DFT results

Hf1 N3 Ti1 V1 (I4mm, No. 107) was studied in MACE-MPA-0 (machine-learned potential), where its C44 equals 94.54 GPa, its polycrystalline Poisson's ratio ν (Hill average) equals 0.292, its polycrystalline longitudinal sound velocity equals 6.957 km/s, its transverse acoustic velocity v_T in polycrystalline form equals 3.768 km/s and its Θ_D (elastic) equals 576.4 K. Mg2PdZn (P4/mmm) (-1% uniaxial strain along [110]) was studied in PBE (remark: without LO-TO splitting), where its maximum zone-center phonon frequency (no LO-TO splitting) equals 300 1/cm. wurtzite CdSe (P63mc) (+0.8% biaxial strain in the (0001) plane) was studied in PBE, where its calculated VBM–CBM gap equals 0.65 eV. As measured, unstrained CdSe (P63mc) has a band gap of 1.7 eV (300 K). Within SevenNet-0 (machine-learned potential), α-NaOH is found to have a ΔH_f of -1.36 eV per atom. As measured, it has a formation enthalpy of -425 kJ/mol (rhombic, 298 K). Within PBEsol, Ca1 Cd1 Li4 Sn2 (R-3m, No. 166) is found to have a minimum optical phonon frequency ω_min at the Γ point (imaginary modes negative) of 42.12 1/cm. hcp Mg (P6_3/mmc, No. 194) (-2% biaxial strain in the (0001) plane) was studied in PBEsol (remark: doubtful), where its strain energy equals 4.762 meV/atom. Within PBE+U, Co1 O8 W2 Y1 (P2, No. 3) is found to have a ΔH_f of -2.44 eV per atom. Ca1 Fe2 O6 Pb1 (P4/mmm, No. 123) was studied in PBE, where its net spin moment equals 0.73 Bohr magnetons per atom.